Relaxed structures from a DFT study of these cases:
- an O vacancy with added NH near the interface of amorphous HfO2 on amorphous In2O3
- an O vacancy near the interface of amorphous HfO2 on amorphous In2O3

They can include metastable forms and reference structures, such as a clean host or a free molecule. Learned potentials proposed many of the starting structures, and made any amorphous part.

A periodic cell (HHf40In52NO157, charge +4), relaxed in HSE06:
251
Lattice="11 0 0 0 11 0 0 0 26.2338" pbc="T T T"
O 7.863 3.836 0.122
O 10.961 9.516 0.051
O 9.543 7.165 0.157
O 0.094 4.593 0.346
Hf 5.661 5.436 0.334
O 5.824 9.553 0.321
In 1.886 5.714 0.501
O 3.962 6.426 0.517
O 1.098 0.842 0.639
In 9.878 0.262 0.664
O 7.717 1.025 0.882
O 2.736 3.683 1.033
O 2.862 9.638 1.181
In 5.742 0.374 1.418
In 4.401 8.26 1.413
In 0.764 2.949 1.464
O 6.49 7.218 1.524
O 8.631 9.352 1.517
O 3.835 1.288 1.571
In 10.7 8.291 1.853
O 9.926 2.009 1.985
O 1.47 7.148 2.047
O 5.621 4.604 2.125
In 7.94 2.865 2.198
In 2.125 0.143 2.475
O 6.099 2.021 2.748
In 4.221 3.071 2.715
O 0.929 4.664 2.939
O 0.23 10.107 3.04
O 8.216 4.699 3.231
In 7.527 9.247 3.232
O 5.641 10.178 3.244
O 1.369 1.931 3.34
In 6.361 6.044 3.436
O 4.328 7.435 3.393
In 10.153 5.364 3.662
In 2.386 6.405 3.722
O 10.002 7.453 3.694
In 10.307 1.51 4.017
O 3.505 4.503 4.149
O 8.263 2.007 4.201
O 7.154 7.648 4.397
O 2.683 10.548 4.52
In 6.335 0.928 4.65
O 4.344 2.003 4.702
In 1.627 3.576 4.659
In 4.248 9.037 4.812
O 7.906 10.413 4.93
O 10.445 3.464 4.974
In 0.783 9.541 4.986
O 2.264 8.022 5.183
In 8.132 3.741 5.38
O 6.335 5.063 5.401
O 1.314 5.588 5.512
In 8.887 7.573 5.564
O 10.732 0.456 5.721
O 9.209 5.555 5.725
In 4.79 3.686 5.856
In 3.22 0.85 6.15
O 5.092 10.655 6.156
O 6.694 2.429 6.317
O 10.334 8.874 6.43
O 1.874 2.55 6.461
O 4.601 7.904 6.638
In 8.997 10.562 6.65
In 10.811 4.813 6.83
In 2.639 6.711 6.874
O 7.547 7.858 7.15
O 4.139 5.185 7.207
In 5.973 6.325 7.162
O 4.235 2.294 7.542
In 0.353 1.588 7.554
O 1.902 10.896 7.634
O 9.858 3.141 7.731
In 5.695 9.364 7.824
In 6.056 1.421 8.036
O 1.524 4.976 8.093
O 7.423 10.771 8.115
O 10.138 0.081 8.398
O 1.559 7.673 8.35
In 2.95 3.595 8.531
O 9.832 6.008 8.523
In 0.449 9.376 8.505
O 7.195 5.157 8.621
In 8.179 7.254 9.063
O 5.976 7.739 9.125
O 4.725 10.885 9.078
O 1.535 2.108 9.393
In 9.088 4.125 9.39
In 0.684 6.17 9.518
In 2.71 0.322 9.612
O 9.636 8.777 9.626
O 6.45 2.172 9.95
In 8.688 10.815 9.985
O 4.091 4.269 10.084
In 6.107 4.279 10.169
O 1.462 9.87 10.386
O 10.815 4.488 10.529
O 9.403 1.722 10.727
In 5.455 0.663 11.026
O 6.734 10.072 10.994
In 0.381 2.567 11.127
In 5.665 7.788 11.146
O 7.989 4.232 11.227
O 7.929 7.303 11.213
O 3.594 7.319 11.254
O 3.533 1.088 11.449
O 0.675 7.003 11.385
In 9.849 8.134 11.661
O 5.804 5.695 11.752
In 3.728 5.337 11.895
In 2.077 8.566 11.874
O 2.067 4.105 11.965
O 9.12 10.134 12.031
In 8.416 2.564 12.411
In 0.324 5.257 12.657
O 0.894 1.376 12.84
In 7.712 5.771 12.771
O 6.632 1.164 12.973
H 5.419 2.784 12.975
O 10.309 3.515 12.966
In 7.322 9.78 13.036
In 2.865 2.332 13.072
O 5.836 8.384 13.149
O 4.711 3.405 13.201
O 9.61 6.636 13.239
O 0.27 8.941 13.175
In 10.422 10.849 13.456
O 3.147 9.031 13.599
O 9.22 1.5 14.047
O 7.293 3.699 14.037
O 4.085 5.92 14.151
N 6.506 1.161 14.386
O 1.666 3.706 14.439
O 0.94 6.285 14.427
O 3.483 1.028 14.624
Hf 0.121 2.533 14.693
O 6.842 6.127 14.659
O 8.947 9.183 14.723
Hf 4.551 8.067 14.761
In 2.186 10.383 14.838
O 6.661 10.793 14.783
Hf 5.49 4.467 14.913
Hf 10.557 7.709 14.852
O 0.428 0.436 15.245
Hf 2.457 5.402 15.488
Hf 8.01 2.432 15.593
O 9.71 3.705 15.646
O 1.025 8.755 15.738
Hf 4.886 0.706 16.049
O 3.701 3.872 15.958
O 6.166 8.441 15.954
O 3.858 9.755 16.08
O 3.302 7.179 16.221
O 6.008 2.758 16.288
O 9.348 6.599 16.258
Hf 8.216 10.093 16.398
O 8.993 0.932 16.537
Hf 7.24 6.905 16.5
O 0.843 2.416 16.682
O 5.76 5.465 16.751
Hf 9.471 4.787 17.319
O 1.738 5.039 17.336
Hf 2.293 8.541 17.326
O 6.457 10.885 17.336
O 10.006 9.876 17.439
Hf 0.059 0.699 17.502
O 8.105 3.344 17.519
O 3.702 1.204 17.586
Hf 2.58 3.074 17.637
O 7.971 8.57 17.81
O 1.63 10.427 17.814
Hf 6.275 4.053 18.033
O 0.724 7.453 18.112
O 7.729 5.711 18.248
O 4.408 3.538 18.534
O 10.628 4.467 18.842
Hf 6.385 9.624 18.884
O 1.452 1.61 18.991
Hf 10.122 8.514 18.958
O 10.012 1.537 19.087
O 3.189 8.972 19.159
O 5.816 7.751 19.267
Hf 2.905 0.149 19.363
Hf 1.259 5.791 19.359
O 2.095 3.842 19.607
O 3.223 6.112 19.645
O 4.969 10.635 19.939
O 9.107 7.143 19.977
O 6.195 4.481 20.095
Hf 0.224 2.925 20.167
Hf 7.186 6.44 20.236
O 10.517 9.943 20.24
O 7.733 10.068 20.198
Hf 8.944 0.649 20.526
Hf 4.054 3.764 20.494
Hf 4.053 7.609 20.484
O 3.668 1.751 20.632
O 0.536 7.463 20.566
O 7.158 1.718 20.669
O 0.325 4.934 21.201
O 1.932 10.78 21.208
O 9.522 2.549 21.389
O 8.372 5.194 21.43
Hf 5.444 0.868 21.486
O 5.517 6.666 21.527
Hf 0.927 9.102 21.735
Hf 7.407 3.474 21.842
Hf 9.966 6.5 21.865
O 1.047 2.498 22.026
O 3.163 4.719 22.028
O 7.7 7.73 21.979
O 2.83 8.053 22.014
O 5.284 2.912 22.104
O 9.289 0.14 22.424
O 10.095 8.512 22.585
O 4.125 0.023 22.756
Hf 2.349 1.079 22.913
Hf 8.141 9.483 22.934
O 6.568 10.818 22.899
Hf 1.294 4.444 23.08
O 0.698 6.489 23.223
O 6.472 4.697 23.276
Hf 10.128 1.856 23.389
Hf 6.588 6.699 23.4
O 7.994 2.515 23.484
Hf 4.424 4.369 23.641
O 9.192 6.41 23.847
O 1.246 9.113 23.791
O 0.713 0.676 23.903
O 2.921 2.837 23.87
O 10.595 3.78 23.956
O 4.648 6.404 23.983
Hf 2.707 7.32 23.99
O 6.502 8.654 24.214
Hf 5.099 10.299 24.441
O 2.535 5.249 24.533
Hf 10.563 7.967 24.665
O 8.848 9.211 24.792
O 3.16 0.428 24.947
O 3.632 8.915 24.863
O 9.331 1.339 25.191
O 5.686 1.052 25.374
Hf 7.446 2.111 25.368
O 7.053 6.4 25.432
O 5.053 3.777 25.523
In 9.42 5.072 25.496
O 1.401 7.48 25.589
Hf 1.883 10.022 25.657
In 3.501 2.244 25.908
Hf 7.578 8.249 26.208

A periodic cell (Hf40In52O158), relaxed in r2SCAN:
250
Lattice="11 0 0 0 11 0 0 0 26.2338" pbc="T T T"
O 10.957 9.534 -0.001
O 7.864 3.828 0.067
O 9.56 7.183 0.112
O 5.876 9.598 0.194
O 0.102 4.635 0.314
Hf 5.612 5.511 0.323
O 3.947 6.532 0.531
O 1.113 0.861 0.6
In 1.886 5.769 0.56
In 9.884 0.273 0.697
O 7.736 1.012 0.853
O 2.749 3.721 1.012
O 2.881 9.66 1.138
In 5.757 0.385 1.378
In 0.768 2.986 1.44
O 3.842 1.298 1.543
O 6.486 7.297 1.512
In 4.47 8.351 1.542
O 8.636 9.359 1.455
In 10.683 8.326 1.842
O 9.908 2.074 1.946
O 5.624 4.61 2.08
O 1.48 7.247 2.057
In 7.927 2.969 2.204
In 2.138 0.164 2.454
O 6.117 2.008 2.712
In 4.218 3.082 2.703
O 0.976 4.74 2.895
O 8.247 4.896 2.951
O 5.511 9.97 3.011
O 0.179 10.19 2.974
In 7.498 9.214 3.178
O 1.377 1.967 3.289
O 4.34 7.353 3.44
In 6.4 6.012 3.456
In 10.137 5.38 3.629
In 2.38 6.431 3.737
O 10.005 7.511 3.692
In 10.285 1.53 3.975
O 3.529 4.512 4.146
O 8.262 2.161 4.207
O 7.107 7.673 4.424
O 2.673 10.553 4.463
In 6.356 0.995 4.642
In 1.638 3.597 4.643
O 4.344 1.991 4.652
In 4.252 9.018 4.823
O 7.904 10.495 4.791
O 10.48 3.504 4.896
In 0.756 9.56 4.952
O 2.251 8.056 5.192
O 6.41 5.019 5.41
O 1.34 5.608 5.514
In 8.874 7.59 5.561
O 10.699 0.459 5.675
In 8.248 3.665 5.695
O 9.219 5.572 5.673
In 4.795 3.692 5.835
In 3.206 0.832 6.126
O 5.119 10.646 6.097
O 6.67 2.4 6.305
O 1.845 2.539 6.426
O 10.336 8.876 6.434
O 4.591 7.887 6.64
In 8.953 10.545 6.61
In 10.829 4.888 6.836
In 2.662 6.725 6.899
O 4.14 5.162 7.217
In 5.98 6.3 7.177
O 7.549 7.898 7.157
In 0.323 1.591 7.516
O 4.2 2.284 7.482
O 9.701 3.159 7.538
O 1.875 10.872 7.597
In 5.705 9.313 7.866
In 6.01 1.365 7.968
O 1.524 4.957 8.103
O 7.412 10.737 8.1
O 10.118 0.095 8.36
O 1.583 7.662 8.396
In 2.958 3.577 8.54
O 9.858 5.982 8.495
In 0.424 9.356 8.479
O 7.249 5.106 8.575
O 4.681 10.89 9.008
In 8.196 7.208 9.059
O 5.931 7.585 9.089
O 1.497 2.106 9.36
In 9.07 3.986 9.401
In 2.674 0.306 9.602
In 0.685 6.146 9.555
O 9.63 8.779 9.614
O 6.485 2.246 9.766
In 8.682 10.842 9.957
O 4.082 4.256 10.105
In 6.108 4.308 10.157
O 1.413 9.863 10.396
O 10.777 4.472 10.526
O 9.432 1.809 10.622
O 6.535 9.859 10.838
In 5.484 0.755 10.919
In 5.656 7.82 11.146
In 0.417 2.559 11.171
O 7.974 4.224 11.248
O 7.965 7.26 11.192
O 3.583 7.272 11.312
O 3.517 1.062 11.429
O 0.648 6.997 11.425
In 9.825 8.157 11.673
O 5.819 5.737 11.753
O 2.004 4.056 11.933
In 2.074 8.553 11.872
In 3.753 5.256 11.971
O 9.063 10.147 12.018
O 6.838 1.067 12.421
In 8.331 2.5 12.397
In 0.312 5.237 12.685
In 7.731 5.763 12.745
O 0.912 1.343 12.927
In 7.13 10.04 12.884
O 10.275 3.485 12.992
In 2.968 2.324 13.075
O 4.588 3.598 13.214
O 5.871 8.402 13.217
O 0.276 8.964 13.2
O 9.617 6.643 13.293
In 10.317 10.811 13.547
O 3.157 9.019 13.628
O 9.178 1.49 14.118
O 7.326 3.628 14.085
O 4.084 6.021 14.221
O 0.976 6.307 14.445
O 1.636 3.751 14.454
O 3.522 1.012 14.696
Hf 0.136 2.527 14.686
O 6.872 6.081 14.651
Hf 4.57 8.024 14.747
Hf 5.482 4.369 14.816
O 9.05 9.209 14.831
In 2.148 10.393 14.78
Hf 10.562 7.707 14.879
O 6.684 10.595 14.907
O 6.506 1.022 15.062
O 0.408 0.432 15.312
Hf 2.479 5.42 15.506
Hf 8.007 2.439 15.662
O 9.747 3.697 15.709
O 1.042 8.765 15.76
O 3.656 3.842 16.001
O 6.129 8.392 16.052
O 3.818 9.727 16.147
Hf 4.821 0.542 16.19
O 6.013 2.901 16.284
O 9.376 6.606 16.3
O 3.303 7.167 16.313
Hf 7.222 6.866 16.466
Hf 8.23 10.08 16.457
O 8.995 0.917 16.631
O 0.88 2.405 16.707
O 5.703 5.522 16.748
Hf 9.483 4.797 17.342
Hf 2.295 8.54 17.336
O 1.724 5.04 17.368
Hf 0.068 0.694 17.516
O 10.056 9.855 17.462
O 6.448 10.831 17.466
Hf 2.588 3.087 17.63
O 8.107 3.359 17.576
O 3.71 1.192 17.704
O 8.013 8.579 17.909
O 1.639 10.433 17.855
Hf 6.244 4.104 17.988
O 0.724 7.428 18.117
O 7.711 5.726 18.249
O 4.412 3.536 18.558
O 10.628 4.459 18.876
Hf 10.133 8.486 18.945
O 1.434 1.589 19.05
Hf 6.44 9.582 18.99
O 10 1.543 19.099
O 3.147 8.947 19.226
O 5.808 7.725 19.302
Hf 2.892 0.132 19.399
Hf 1.272 5.778 19.362
O 2.101 3.831 19.629
O 3.247 6.075 19.664
O 9.138 7.084 19.962
O 4.965 10.599 19.978
O 6.198 4.478 20.109
Hf 0.233 2.915 20.177
Hf 7.192 6.401 20.226
O 10.507 9.927 20.238
O 7.721 10.034 20.398
Hf 8.962 0.647 20.541
Hf 4.06 3.763 20.508
Hf 4.055 7.581 20.51
O 0.564 7.444 20.575
O 3.657 1.747 20.676
O 7.166 1.698 20.651
O 0.34 4.93 21.223
O 1.913 10.781 21.24
O 9.523 2.546 21.393
O 8.39 5.162 21.425
Hf 5.45 0.863 21.492
O 5.523 6.63 21.559
Hf 0.931 9.088 21.731
Hf 7.42 3.451 21.832
Hf 9.969 6.484 21.857
O 7.723 7.699 21.928
O 1.046 2.492 22.045
O 3.168 4.735 22.038
O 2.836 8.021 22.041
O 5.298 2.904 22.112
O 9.334 0.139 22.433
O 10.095 8.505 22.558
O 4.131 10.992 22.736
Hf 2.37 1.075 22.919
Hf 8.127 9.485 22.857
O 6.595 10.874 22.935
Hf 1.302 4.452 23.103
O 6.506 4.667 23.289
O 0.661 6.481 23.262
Hf 10.155 1.854 23.397
Hf 6.664 6.67 23.392
O 8.01 2.482 23.463
Hf 4.449 4.382 23.645
O 9.114 6.414 23.806
O 1.248 9.122 23.771
O 0.738 0.675 23.926
O 2.93 2.849 23.861
O 10.588 3.791 23.951
O 4.699 6.394 24.033
Hf 2.741 7.323 24.021
O 6.5 8.639 24.119
Hf 5.124 10.306 24.441
O 2.55 5.262 24.544
Hf 10.564 7.992 24.648
O 8.838 9.226 24.732
O 3.65 8.932 24.825
O 3.177 0.435 24.92
O 9.371 1.35 25.191
O 5.664 1.113 25.351
Hf 7.471 2.101 25.358
O 7.073 6.411 25.443
O 5.034 3.83 25.529
In 9.395 5.1 25.497
O 1.413 7.513 25.586
Hf 1.885 10.038 25.641
In 3.513 2.26 25.897
Hf 7.573 8.286 26.165
